compound, space group, system, method, remark, result
"MoSSe bilayer halfway between AbA BcB and AbA CaC stacking, lower layer Se-Mo-S and upper layer S-Mo-Se from the bottom", -, "at +4% biaxial strain, sites lettered from the bottom, anions in capitals", DFT-LDA, "not checked against measurements; rough, as the gap is nearly or fully closed", relative energy with respect to AbA BcB stacking 23.54 meV per unit cell; interlayer gap Δz between the interfacial atomic planes 2.915 Å
SiH₂I₂ adsorbate on Si-terminated Mo₃Si(110) bearing 14.8 F atoms nm⁻², -, 1.35 nm² cell, RPBE//rev-vdW-DF2, the same calculation in rev-vdW-DF2 missed its lab check on clean surfaces; the surface itself rearranges; the layer rearranges into a lower form than its reference; an adsorbed state may be short-lived; it may split as it lands; may include a further rebuilding of the surface; it binds differently on the clean surface, shift in adsorption energy vs. the clean surface (positive if weaker) 1.15 eV
amorphous gallium zinc oxide with an atomic Ga:Zn ratio of 5:1, -, "Zn atom (neighbours O at 1.95, 2.13, 2.26, 2.28, 2.32 and 2.39 Å; nearest metal Ga at 3.11 Å), defect-free, quenched sample 5", LAK ΔSCF on r2SCAN geometries, not checked against measurements; a learned potential made the glass, Zn 2p core-level binding energy shift relative to the Zn average in the defect-free film 0.16 eV
o-HfO₂, Pca2₁, "La on the Hf site adjacent to the H interstitial, charge -1, spin 1/2, about C1 symmetry, nucleus: O with 4 Hf at 2.13 to 2.23 Å and 1 H at 2.30 Å, 2.3 Å from the atom with the most spin", HSE, this charge is never the stable one; the electron may be partly the host's own, local p-channel spin population (PAW-sphere projection) 0.028 electrons
"CoAl(001)/PbZr₀.₅Ti₀.₅O₃(001)/CoAl(001) capacitor (P4mm film, Co-terminated electrodes) under short-circuit boundary conditions", -, "16 cation planes thick, ending in (Zr,Ti)O2 below and PbO above, ordered alloy, CsCl-type CoAl strained to fit the film, abrupt single-domain model, polarized toward the top interface", LDA on r2SCAN+rVV10 geometries, not checked against measurements; sensitive to spin; a band edge may be pinned at the Fermi level, out-of-plane electric field in the film (negative when opposite to the polarization) -2.6 MV/cm
(111) CdF₂, -, "reaction Cd(NMe2)* + F* → Cd vacancy + CdF(NMe2)(g) at a top Cd atom (originally bonded to 7 F), 1.50 nm² cell", HSE06-D3(BJ)//r2SCAN+rVV10, not checked against measurements; a state may be metastable, E_des(etch product) 3.86 eV
second activated complex formed as F⁻ breaks the Si–Ge bond of Si(GeH₃)(OH)₂-GeH₃ (a cluster mimicking SiGe) in aqueous solution, -, "4 further explicit waters, etchant at 1 mol/L, associative path; at this point: Si-Ge breaks", B3LYP-D4/C-PCM, -, r(Si–Ge_leaving) 3.037 Å; imaginary frequency magnitude 108 cm-1
beta-Ga₂O₃, C2/m, "Be on the Ga site adjacent to the Li interstitial, charge 0, on the Ga site with 4 O at 1.84 to 1.87 Å", r²SCAN, -, average Bader charge of 2 Ga atoms 3.6 Å from the defect center 1.99 e; Bader charge on a single O atom at 3.8 Å from the defect centre -1.31 e; average Bader charge of 3 Ga atoms 3.8 Å from the defect center 1.90 e; average Bader charge of 2 Ga atoms 3.9 Å from the defect center 1.99 e; Bader charge on a single O atom at 4.6 Å from the defect centre -1.30 e
sinoite (Si₂N₂O), -, "antisite N on the O sublattice adjacent to antisite O on the N sublattice, charge -1, spin 1/2, about C1 symmetry, nucleus: N with 3 Si at 1.72 to 1.75 Å, 1.75 Å from the atom with the most spin, the higher in isotropic coupling's size of 2 such", r2SCAN on HSE06 geometries, this charge is never the stable one; in a test radical the isotropic part was over 25% off the all-electron value, ¹⁴N isotropic hyperfine coupling constant 26.6 MHz; axial part b of the ¹⁴N hyperfine interaction (A∥ = a_iso + 2b) 3.22 MHz
RuSi, Pm3̄m, "Ti on the Si site, rich limits set by the pure elements or spontaneous vacancies, ignoring other compounds", PBEsol on r2SCAN geometries, not checked against measurements, "solution energy of Ti under Ru-rich conditions, relative to bulk Ti -1.55 eV; solution energy of Ti under Si-rich conditions, relative to bulk Ti -0.63 eV"
(101) surface of α-cristobalite SiO₂ with 4.9 Q³ silanols per nm², -, "reaction O-SiH3* + HCOOH → O-SiH2(O2CH)* + H2 (co-reactant's ligand exchange; following O-H* + SiH3(NiPr2) → O-SiH3* + HNiPr2; the grafted Si is bonded to one O of the surface), 1.63 nm² cell", transition-state theory on HSE06-D3(BJ)//r2SCAN+rVV10, r2SCAN+rVV10 missed its lab check on barriers, log10 of the first-order rate constant in s⁻¹ for barrier crossing from the adsorbed state at 300 °C 0.2; log10 of the first-order rate constant in s⁻¹ for barrier crossing from the adsorbed state at 400 °C 1.8
amorphous oxide with a metal composition of In:Ga:Zn = 1:1:2, -, "O atom (bonded to 1 In, 1 Ga and 2 Zn; 3.94 Å from the defect) at an O vacancy holding one H (charge +1; as H on metal; the missing O was bonded to 1 In and 2 Zn; nearest metals Zn at 1.9 Å, Zn at 1.9 Å, In at 2.8 Å, Ga at 3.2 Å and Ga at 3.4 Å)", HSE06 on r2SCAN geometries, such values missed their lab check; a learned potential made the glass, ¹⁷O quadrupole coupling constant (C_Q) -3.14 MHz
amorphous gallium zinc oxide with an atomic Ga:Zn ratio of 1:2, -, "O atom (bonded to 3 Zn at 1.90 to 1.93 Å), defect-free, quenched sample 7", HSE06 on r2SCAN geometries, such values missed their lab check; a learned potential made the glass, ¹⁷O quadrupole coupling constant (C_Q) 4.51 MHz
diamond (C), -, "Be on a lattice site adjacent to the H interstitial, charge 0, spin 1/2, about Cs symmetry, nucleus: C with 4 C at 1.50 to 1.56 Å, 1.5 Å from the atom with the most spin", DD-PBE0 on HSE06 geometries, probably depends on the cell's size, ¹³C Fermi contact term a -7.03 MHz; axial component b of the carbon-13 hyperfine tensor (A∥ = a + 2b) 2.50 MHz; spin-up minus spin-down electron count in the atom's Voronoi cell 0.011 electrons
WO₂Cl₂ + PH₃ → WO₂(PH₂)Cl + HCl (gas-phase protonolysis), -, -, CCSD(T)//ωB97X-D3(BJ), the same calculation in ωB97M-V missed its lab check on transition metals' reaction enthalpies, ΔH_rxn at 298 K 79.6 kJ/mol
ordered In₀.₂₅Al₀.₇₅P, P4̄3m, "W on the Al site, an ordered alloy, with the pure elements as reservoirs", r2SCAN with HSE06 band edges, not checked against measurements, formation energy (EF = Eg/2) 3.40 eV; equilibrium charge state for a mid-gap Fermi level 1 e